r2SCAN-L gives intermetallic LaCu2Al3 in P6/mmm, No. 191 a D(E) averaged from about 0.4 eV below to about 0.4 eV above EF of 0.314 states/eV per atom.
r2SCAN gives a neutral Be-on-Zn antisite (site 2 of 3) in Be2Zn3Se5 in R3m (40-atom cell, from the pure elements) a defect formation enthalpy ΔHf of -0.20 eV.
When La2Ni7 (P63/mmc) is measured, the formation enthalpy is -216 kJ/mol. r2SCAN+rVV10 gives La2Ni7 in R-3m (remark: doubtful: it includes the strain energy of another functional's geometry) a formation energy of -0.26 eV/atom.
r2SCAN predicts that SrNi5P2 (strontium nickel phosphide) in Immm, No. 71 has a formation energy of -0.58 eV/atom.
PBEsol gives Ag5SnSe6 (silver tin selenide) in C2/m, No. 12 a D(E) averaged from about 0.4 eV below to about 0.4 eV above EF of 0.422 states/eV per atom, a Voigt–Reuss–Hill shear modulus of 20.42 GPa, an E_Hill of 55.39 GPa, a Poisson's ratio (Voigt–Reuss–Hill average) of 0.356, an isotropic aggregate VP of 3.472 km/s and a speed of sound (shear waves, polycrystal) of 1.642 km/s.
HSE06 predicts that a sheet of Cu2CrS4 in P-42m (3 layers) has a calculated direct band gap of 1.394 eV.
r2SCAN+rVV10 predicts that Mg2RuSn in P63/mmc (remark: doubtful: the average over energy may be far from the value at the Fermi level itself, and can even change the other way) has a D(E) averaged from about 0.4 eV below to about 0.4 eV above EF of 0.571 states/eV per atom.
optB88-vdW gives the (110) facet of intermetallic Ta3Nb4Rh in P4/mmm, No. 123 (11.5 Å film) (remark: doubtful: it includes the strain energy of another functional's geometry) a surface energy γ of 2.49 J/m².
PBEsol predicts that Te substituting for I (3-fold site) in Cs2Li3I5 in C2/m (20% Te) has a total spin magnetic moment of the cell of 1 μB and a maximum spin magnetic moment on a single atom of 0.435 μB.
vdW-DF2 predicts that silicon replacing antimony (SiSb) (next to 4 Sb and 6 Zr) in Zr3Sb4 (zirconium antimonide) in I4/mmm, No. 139 (12.5% Si) has a D(E) averaged from about 0.4 eV below to about 0.4 eV above EF of 0.668 states/eV per atom.
LAK gives neutral tantalum on the gold site (TaAu) in intermetallic Ta3Au in P4/mmm, No. 123 (32-atom cell, Ta-rich) (remark: doubtful: it includes the strain energy of another functional's geometry) a defect formation enthalpy ΔHf of 0.00 eV.
PBEsol gives neutral molybdenum on the antimony site (MoSb) in HfMoSb (hafnium molybdenum antimonide) in I4/mmm, No. 139 (30-atom cell) a D(E) averaged from about 0.4 eV below to about 0.4 eV above EF of 0.522 states/eV per atom.
r2SCAN predicts that arsenic replacing oxygen (AsO) in YCu2O4 (yttrium copper oxide) in C2/c, No. 15 (1 in 16) (remark: doubtful) has a total spin magnetic moment of the cell of 4.994 μB.
optPBE-vdW gives TiSn2TaS8 (titanium tin tantalum sulfide) in P2/m, No. 10 a formation energy of -0.88 eV/atom.
r2SCAN gives nitrogen replacing oxygen (NO) in La4MnOS6 in P63mc, No. 186 (1 in 4) (remark: not the ground state) a total spin magnetic moment of the cell of 19 μB and a maximum spin magnetic moment on a single atom of 4.363 μB.
PBEsol predicts that the (001) facet of intermetallic Pd3AgZn in C2/m, No. 12 (14.1 Å film) has a surface energy γ of 1.61 J/m².
PBEsol gives silver replacing gold (AgAu) in AuCu I (1 in 16) a ΔE_sub of 0.23 eV.
optB88-vdW gives palladium replacing nickel (PdNi) in intermetallic LaIr3Ni2 in P6/mmm, No. 191 (1 in 12) (remark: doubtful: it includes the strain energy of another functional's geometry) a ΔE_sub of 0.27 eV.
LDA gives the (010) surface of Al2SSe2 in Imm2 (11.3 Å film) a calculated E_gap of 2.15 eV.
HSE06 gives the (11-20) facet of RbGaSbH in P3m1, No. 156 (6.5 Å film) a conduction band minimum below the vacuum level of 2.43 eV.
LDA gives aluminum replacing tin (AlSn) (next to 3 S and 3 Te) in Pb3Sn2S2Te3 in Cm, No. 8 (1 in 6) (remark: doubtful: it includes the strain energy of another functional's geometry) a ΔE_sub of -0.03 eV.
r2SCAN+SOC predicts that the (110) surface of CaRu2Ga3 in Cmcm (6.0 Å film) (remark: doubtful: it includes the strain energy of another functional's geometry) has a surface energy γ of 1.41 J/m².
HISS gives the (010) facet of Cd4HgSeTe4 in Cm, No. 8 (6.8 Å film) a calculated direct band gap of 2.344 eV.
r2SCAN gives the (100) surface of LaAgGa2Al in I-4m2 (8.5 Å film) an average nearest-neighbour interatomic distance of 2.687 angstrom, a film thickness t from the outermost nuclear positions of 6.673 angstrom and a min. internuclear distance of 2.497 angstrom.
vdW-DF2 predicts that the (11-20) surface of Ru3RhCo3 in R3m (5.2 Å film) (remark: doubtful: it includes the strain energy of another functional's geometry) has a surface energy γ of 1.96 J/m².
r2SCAN gives C substituting for N in Zr3AlN2 in P63/mmc (1 in 12) an a of 3.240 angstrom, a c-axis length of 19.78 angstrom, an average distance from the dopant site to its 6 nearest neighbors of 2.287 angstrom and a per-atom volume change ΔV/V0 of 0.595 %.
r2SCAN+D3(BJ) gives nickel replacing tantalum (NiTa) in 1T-tantalum(IV) sulfide in P-3m1, No. 164 (1 in 9) an a of 3.386 angstrom, a c-axis length of 5.890 angstrom, an average distance from the dopant site to its 6 nearest neighbors of 2.433 angstrom and a per-atom volume change ΔV/V0 of 0.785 %.
r2SCAN gives Pt substituting for Cu (9-fold site) in Zr3Cu4Ge2 in P31m (1 in 12) a D(E) averaged from about 0.4 eV below to about 0.4 eV above EF of 0.381 states/eV per atom.
HSE06 gives the (010) surface of Au2Zn2Al in Cmc21 (13.7 Å film) (remark: doubtful: it includes the strain energy of another functional's geometry) a surface energy γ of 1.15 J/m².
r2SCAN gives vanadium replacing chromium in SrMnCr2O8 (strontium manganese chromium oxide) in P-3, No. 147 (1 in 6) (remark: not the ground state; doubtful) a ΔE_sub of -1.74 eV.
PBEsol predicts that the (11-20) surface of RbPdF6 in R-3m (7.7 Å film) has a surface energy γ of 0.08 J/m².
HSE06 gives the (10-10) facet of MgZn2-type CaCd2 (15.4 Å film) (remark: doubtful: it includes the strain energy of another functional's geometry) a surface energy γ of 0.69 J/m².